DFT results

| Formula | Symmetry | Case | lab value | Method | Remark | Result |
|---|---|---|---|---|---|---|
| YScIn2N4 | I-4m2 | (100) surface, 4.7 Å film | - | PBEsol | - | conduction band minimum below the vacuum level 3.06 eV |
| SiBi₃S₆ | Cmc2₁ | Ga at the Si position, 1 out of 4 | - | rVV10 | doubtful: it includes the strain energy of another functional's geometry | substitution energy E_sub -0.60 eV |
| InGa₄PAs₄ | Imm2 | (010) surface plane, d_slab = 4.0 Å | - | PBEsol | - | computed band gap 1.22 eV |
| BaYIn2 | P4/mmm | Ca substituting for Ba, 1 in 8 | - | PBEsol | - | near-Fermi-level density of states (DOS, window half-width ≈ 0.4 eV) 0.665 states/eV per atom |
| Sr2AuZn3 | Imm2 | - | - | PBEsol | - | mean atomic volume 24.0 A^3/atom |
| defect chalcopyrite ZnGa2Se4 | I-4 | In substituting for Zn, 1 in 5 | - | HSE06 | doubtful: it includes the strain energy of another functional's geometry | substitution energy E_sub 1.78 eV |
| In₄Ga₂Te₃Se₃ | P3m1 | neutral vacant Se site (site 1 of 3), 36-atom cell, chemical potentials of the pure elements | - | rVV10 | - | defect formation enthalpy ΔHf 2.28 eV |
| zircon-type scandium vanadate | - | (110) surface plane, d_slab = 7.2 Å | - | PBEsol | - | surface energy σ 0.77 J/m2 |
| La₆RhSn₂ intermetallic | P-62m | - | - | PBEsol | - | C33 66.22 GPa; C44 21.71 GPa; VRH Poisson's ratio 0.341; polycrystalline longitudinal sound velocity 3.255 km s⁻¹; transverse acoustic velocity vT in polycrystalline form 1.598 km s⁻¹; Debye temperature from elastic wave velocities 172.4 K |
| barium palladium boride Ba₂Pd₅B₄ | C2/m | C at the B position (9-fold site), 1 out of 12 | - | r2SCAN | - | length of lattice vector a 10.33 Å; b 5.670 Å; unit-cell parameter c 7.606 Å; average distance from the impurity site to the 2 nearest atoms 1.516 Å; volume change per atom 0.293 % |
| B₃P₂As | Pmm2 | Si at the B position (site 2 of 4), 1 out of 12 | - | r2SCAN | - | substitution energy E_sub 2.34 eV |
| vacancy-ordered double perovskite rubidium hexabromopalladate | Fm-3m | (110) surface plane, d_slab = 14.6 Å | - | r2SCAN | - | conduction band minimum below the vacuum level 5.93 eV |
| VCuAl intermetallic | P4/nmm | (001) surface plane, d_slab = 8.4 Å | - | LDA | - | near-Fermi-level density of states (DOS, window half-width ≈ 0.2 eV) 0.613 states/eV per atom |
| LaPtPdIn intermetallic | P-6m2 | (11-20) surface plane, d_slab = 4.6 Å | - | r²SCAN+SOC | doubtful: it includes the strain energy of another functional's geometry | surface energy σ 1.05 J/m2 |
| MgScGa | P31m | Si substituting for Ga (next to 6 Mg and 3 Sc), 1 in 9 | - | r2SCAN | - | length of lattice vector a 7.015 Å; unit-cell parameter c 4.188 Å; average distance from the impurity site to the 9 nearest atoms 2.794 Å; volume change per atom -0.280 % |
| cadmium hafnium tin oxide Cd₄HfSn₃O₁₂ | P-1 | - | - | r2SCAN | - | heat of formation -1.96 eV/atom |
| Ba₃Si₆N₂O₁₂ | P-3 | - | a = 7.5, c = 6.5 Å | HSE06 | - | length of lattice vector a 7.527 Å; unit-cell parameter c 6.519 Å |
| TiMo₂S₅Se | Cm | ultrathin sheet, 1 layer thick | - | HSE06+D3(BJ) | doubtful: this k-mesh is coarse for a metal | conduction band minimum below the vacuum level 5.77 eV |
| hafnium platinum silicide HfPtSi | P2₁/m | (010) surface plane, d_slab = 7.8 Å | - | HSE06 | - | near-Fermi-level density of states (DOS, window half-width ≈ 0.2 eV) 0.413 states/eV per atom |
| LaAuAsH | P3m1 | (11-20) surface plane, d_slab = 6.5 Å | - | sX-LDA | - | conduction band minimum below the vacuum level 4.02 eV |
| Mg₃Au₂Zn₄ intermetallic | C2/m | Li at the Zn position (next to 2 Au, 6 Mg and 2 Zn), 1 out of 16 | - | HSE06 | - | near-Fermi-level density of states (DOS, window half-width ≈ 0.4 eV) 0.260 states/eV per atom |
| indium gallium phosphide In₅Ga₂P₇ | R3m | - | - | HSE06 | - | computed largest gap near EF 1.414 eV; computed energy gap between occupied and unoccupied states 1.414 eV |
| TeSe2 | C2 | neutral Se vacancy, 24-atom cell | - | HISS | - | computed largest gap near EF 1.037 eV; computed energy gap between occupied and unoccupied states 1.037 eV |
| BaPt4Si4 | I4/m | Sr substituting for Ba, 1 in 4 | - | HSE06 | - | substitution energy E_sub 0.03 eV |